Computed values

Crystal	System	Method	Remark	Quadrupole coupling C_Q of ¹⁷O [MHz]	Field-gradient asymmetry η
amorphous InGaZnO4 (a-InGaZnO4)	O atom (bonded to 1 Ga and 2 Zn; 3.12 Å from the defect) at an O vacancy (charge +2; the missing O was bonded to 1 Ga and 2 Zn; nearest metals Zn at 2.6 Å, Zn at 2.8 Å, Zn at 2.9 Å, Ga at 2.9 Å and Ga at 3.5 Å)	DFT (r2SCAN)	such values missed their lab check; a learned potential made the glass	5.96	0.38